r2SCAN+U predicts that Ba2UCmO6 in Fm-3m has a nearest-neighbour U–O distance of 2.14 Å, a Cm–O nearest-neighbor distance of 2.29 Å and a nearest-neighbour Ba–O distance of 3.14 Å.
r2SCAN gives O4PaRb2 in I4/mmm, No. 139 a nearest-neighbour Pa–O distance of 2.01 Å and a nearest-neighbour Rb–O distance of 2.85 Å.
r2SCAN predicts that ordered W0.1875Mo0.8125 in Amm2, No. 38 has a shortest Mo–Mo distance of 2.73 Å and a nearest-neighbour W–Mo distance of 2.73 Å.
r2SCAN gives GaLi4O6Sb in C2, No. 5 a nearest-neighbour Sb–O distance of 1.98 Å, a nearest-neighbour Ga–O distance of 1.99 Å and a nearest-neighbour Li–O distance of 2.06 Å.
r2SCAN+U+rVV10 gives AgBr6Mn in C2/m, No. 12 a nearest-neighbour Mn–Br distance of 2.44 Å and a nearest-neighbour Ag–Br distance of 2.51 Å.
r2SCAN predicts that LiNSeTh in R-3m, No. 166 has a nearest-neighbour Th–N distance of 2.35 Å and a nearest-neighbour Li–Se distance of 2.50 Å.
r2SCAN predicts that Ga4Ge2Sr3 in C2/m, No. 12 has a shortest Ga–Ga distance of 2.43 Å, a nearest-neighbour Ga–Ge distance of 2.50 Å and a nearest-neighbour Sr–Ga distance of 3.32 Å.
r2SCAN+rVV10 predicts that C20H19ClN2O in P1, No. 1 has a nearest-neighbour H–O distance of 0.99 Å, a nearest-neighbour H–N distance of 1.07 Å, a nearest-neighbour C–H distance of 1.08 Å, a nearest-neighbour C–N distance of 1.34 Å, a shortest C–C distance of 1.39 Å and a nearest-neighbour H–Cl distance of 2.09 Å.
r2SCAN+U predicts that hollandite-type AgMn4O8 has a nearest-neighbour Mn–O distance of 1.88 Å and a nearest-neighbour Ag–O distance of 2.43 Å.
r2SCAN predicts that PbCuScSe2S in Cmcm has a nearest-neighbour Cu–S distance of 2.32 Å, a nearest-neighbour Cu–Se distance of 2.43 Å, a nearest-neighbour Sc–S distance of 2.62 Å and a nearest-neighbour Pb–S distance of 3.03 Å.
r2SCAN+rVV10 predicts that CeEr2K2S6 in C2/m, No. 12 has a nearest-neighbour Er–S distance of 2.71 Å, a nearest-neighbour Ce–S distance of 2.72 Å and a nearest-neighbour K–S distance of 3.18 Å.
r2SCAN+rVV10 predicts that Y2GeCl2 in P-3m1 has a nearest-neighbour Y–Cl distance of 2.81 Å and a nearest-neighbour Y–Ge distance of 2.85 Å.
r2SCAN gives CuPt3Sr3 in C2/m, No. 12 a nearest-neighbour Pt–Cu distance of 2.47 Å, a shortest Pt–Pt distance of 2.56 Å, a nearest-neighbour Sr–Pt distance of 3.09 Å and a nearest-neighbour Sr–Cu distance of 3.17 Å.
r2SCAN gives NiPt2 in Immm, No. 71 a shortest Pt–Pt distance of 2.65 Å and a nearest-neighbour Ni–Pt distance of 2.66 Å.
r2SCAN predicts that A15 PdV3 has a shortest V–V distance of 2.40 Å and a nearest-neighbour V–Pd distance of 2.68 Å.
r2SCAN+rVV10 predicts that Cl6Cs2CuLi in I4/mmm, No. 139 has a nearest-neighbour Cu–Cl distance of 2.19 Å, a nearest-neighbour Li–Cl distance of 2.26 Å and a nearest-neighbour Cs–Cl distance of 3.54 Å.